Computed values

reaction Ir(MeCp)(chd)(g) → Ir(s) + chd(g) + cyclo[C(CH2)CHCHCHCH](g) + 1/2 H2(g), chd: 1,3-cyclohexadiene by RPBE//rev-vdW-DF2 (remark: this method missed its lab check, putting depositions too far uphill) => E_elec(products) − E_elec(reactants) 0.67 eV, ΔG_rxn (200 °C, each gas at 1 bar) -0.67 eV, ΔG_rxn (300 °C, each gas at 1 bar) -0.92 eV, ΔG_rxn (400 °C, each gas at 1 bar) -1.16 eV
reaction 3 Al(CH3)3(g) + TiI4(g) → Al3Ti(s) + 5/2 C2H6(g) + 4 CH3I(g) by r2SCAN+rVV10//rev-vdW-DF2 (remark: this method missed its lab check, putting depositions too far uphill) => E_elec(products) − E_elec(reactants) 1.40 eV, ΔG_rxn (200 °C, each gas at 1 bar) 1.08 eV, ΔG_rxn (300 °C, each gas at 1 bar) 0.97 eV, ΔG_rxn (400 °C, each gas at 1 bar) 0.88 eV
reaction Ru(C6H6)(chd)(g) → Ru(s) + 5/3 C6H6(g) + C2H4(g), chd: 1,3-cyclohexadiene by optB88-vdW//rev-vdW-DF2 (remark: this method missed its lab check, putting depositions too far uphill) => E_elec(products) − E_elec(reactants) -0.95 eV, ΔG_rxn (200 °C, each gas at 1 bar) -2.31 eV, ΔG_rxn (300 °C, each gas at 1 bar) -2.57 eV, ΔG_rxn (400 °C, each gas at 1 bar) -2.83 eV
MoI₄(g) + 3 SiH₃N(CH₃)₂(g) → MoSi₂(s) + SiI₄(g) + 3 HN(CH₃)₂(g) + 3 H₂(g) by optB88-vdW//rev-vdW-DF2 (remark: this method missed its lab check, putting depositions too far uphill) => E_elec(products) − E_elec(reactants) -1.94 eV, ΔG_rxn (200 °C, each gas at 1 bar) -3.17 eV, ΔG_rxn (300 °C, each gas at 1 bar) -3.45 eV, ΔG_rxn (400 °C, each gas at 1 bar) -3.72 eV
reaction 1/2 [RhCl(CO)2]2(g) + 1/6 B2H6(g) → Rh(s) + 1/3 BCl3(g) + 2 CO(g) + 1/2 H2(g) by RPBE//rev-vdW-DF2 (remark: this method missed its lab check, putting depositions too far uphill) => E_elec(products) − E_elec(reactants) 1.28 eV, ΔG_rxn (200 °C, each gas at 1 bar) -0.30 eV, ΔG_rxn (300 °C, each gas at 1 bar) -0.59 eV, ΔG_rxn (400 °C, each gas at 1 bar) -0.87 eV
reaction Ni(acac)2(g) + 2 SiH4(g) → NiSi2(s) + 3 C2H2(g) + 4 CO(g) + 8 H2(g), acac: acetylacetonate by rev-vdW-DF2 (remark: this method missed its lab check, putting depositions too far uphill) => E_elec(products) − E_elec(reactants) 11.93 eV, ΔG_rxn (200 °C, each gas at 1 bar) 2.42 eV, ΔG_rxn (300 °C, each gas at 1 bar) 0.76 eV, ΔG_rxn (400 °C, each gas at 1 bar) -0.92 eV
reaction Mo(N(CH3)2)4(g) → Mo(s) + 2 HN(CH3)2(g) + 2 CH3NCH2(g) by r2SCAN+rVV10//rev-vdW-DF2 (remark: this method missed its lab check, putting depositions too far uphill) => E_elec(products) − E_elec(reactants) 0.97 eV, ΔG_rxn (200 °C, each gas at 1 bar) -1.43 eV, ΔG_rxn (300 °C, each gas at 1 bar) -1.90 eV, ΔG_rxn (400 °C, each gas at 1 bar) -2.36 eV
reaction of W(C₆H₆)₂(g) with 2 SiCl₄(g) and 4 H₂(g) to give WSi₂(s), 2 C₆H₆(g) and 8 HCl(g) by rev-vdW-DF2 (remark: this method missed its lab check, putting depositions too far uphill) => E_elec(products) − E_elec(reactants) 2.44 eV, ΔG_rxn (200 °C, each gas at 1 bar) 0.15 eV, ΔG_rxn (300 °C, each gas at 1 bar) -0.33 eV, ΔG_rxn (400 °C, each gas at 1 bar) -0.81 eV
reaction NbCp(CO)4(g) + 2/3 Si3H8(g) → NbSi2(s) + 5/3 CH3CCH(g) + 4 CO(g) + 11/6 H2(g) by optB88-vdW//rev-vdW-DF2 (remark: this method missed its lab check, putting depositions too far uphill) => E_elec(products) − E_elec(reactants) 4.27 eV, ΔG_rxn (200 °C, each gas at 1 bar) 0.16 eV, ΔG_rxn (300 °C, each gas at 1 bar) -0.64 eV, ΔG_rxn (400 °C, each gas at 1 bar) -1.42 eV
reaction 4 IrSi(s) + IrH(PF3)4(g) → Ir3Si(s) + 2 IrP2(s) + 3 SiF4(g) + 1/2 H2(g) by optB88-vdW//rev-vdW-DF2 (remark: this method missed its lab check, putting depositions too far uphill) => E_elec(products) − E_elec(reactants) -8.94 eV, ΔG_rxn (200 °C, each gas at 1 bar) -10.36 eV, ΔG_rxn (300 °C, each gas at 1 bar) -10.62 eV, ΔG_rxn (400 °C, each gas at 1 bar) -10.88 eV